First-principles data

Formula	Case	Theory	Remark	Result
bare (111) face of platinum	tetrakis(dimethylamido)hafnium adsorbed on a full inhibitor layer of acetylacetone (enol) (bound by Hacac → C5H7O2* + ½ H2; 2.4 per nm²), cell footprint 1.67 nm², gas pressure set to 10 Pa	transition-state theory on optB88-vdW//r²SCAN+rVV10	not checked against measurements; with estimated vibrations	log10 of the equilibrium fractional coverage of the molecular (non-dissociated) precursor state at 250 °C, ignoring its reactions -8.8
aqueous ligand substitution [CrO3(OH)]⁻ + HF → [CrO3F]⁻ + H2O	-	r²SCAN-D4/SMD//B3LYP-D4 with 12 explicit outer waters	not checked against measurements, and ωB97M-V/SMD's mean absolute error on binding constants is 1.8 log units	log K at 25 °C -1.3
a-Ga-Zn-O (cation ratio Ga:Zn = 5:1)	Ga atom (bonded to 4 O; 2.55 Å from the defect) at interstitial H (charge -1; as H on metal; nearest metals Ga at 1.7 Å, Ga at 2.0 Å, Ga at 2.5 Å, Zn at 2.9 Å and Ga at 3.1 Å)	LAK on r²SCAN geometries	such values missed their lab check; a learned potential made the glass; usually not the lowest form at this charge	quadrupole interaction constant C_Q of the ⁷¹Ga nucleus -14.3 MHz
amorphous InGaZnO_x (In/Ga/Zn molar ratio 3/2/1)	O atom (bonded to 2 In, 1 Ga and 1 Zn at 1.89 to 2.41 Å), undefected host, quenched structure no. 2	DFT (r2SCAN)	such values missed their lab check; a learned potential made the glass	¹⁷O quadrupole coupling C_Q (eQV_zz/h) -3.70 MHz; electric-field-gradient (EFG) asymmetry η 0.48
bare NiAl(110) surface	C atom (bonded to 3 H and N; one of 4 alike) of intact adsorbed SiH2(NMe2)2, adsorption density 1.08 nm⁻²	RPBE ΔSCF on r²SCAN+rVV10 geometries	its lab check passed, but had no case like this; the hole is probably overscreened in this small cell	C 1s XPS peak position on a Fermi-referenced binding-energy scale calibrated with one measured line 286.16 eV
amorphous InGaZnO4 (cooled at 270 K/ps)	O atom (bonded to 2 In and 1 Zn; 3.76 Å from the defect) at interstitial H (charge -1; as a hydroxyl; nearest metals Ga at 2.3 Å, Ga at 2.6 Å, In at 2.9 Å, Ga at 2.9 Å and Zn at 3.0 Å)	HSE06 on r²SCAN geometries	such values missed their lab check; a learned potential made the glass; metals trap two of the electrons, and in HSE06 such forms are almost never as stable as charge +1; includes a lasting rearrangement of the glass	¹⁷O quadrupole coupling C_Q (eQV_zz/h) 5.94 MHz
the gas-phase dissociative ionization e⁻ + GeMe3(NHMe) → GeMe2(NHMe)⁺ + CH3 + 2 e⁻	-	PBE0-D3(BJ)//ωB97X-D3(BJ)	not checked against measurements	thermochemical threshold at 0 K 8.98 eV
amorphous HfO2 with 6.7 OH per nm²	reaction C6H15OSi* + H* → C6H16OSi at a full inhibitor layer of butyl(dimethylamino)dimethylsilane (bound by SiMe2(nBu)(NMe2) + H* → SiC6H15* + C2H7N; 2.5 per nm²), 1.19 nm² cell	optB88-vdW//r²SCAN+rVV10	r2SCAN+rVV10 missed its lab check on layers' densities and losses; one patch of a glass that a learned potential made; other bonds change too	ΔE_rxn to the separated products 1.76 eV; product desorption energy 1.58 eV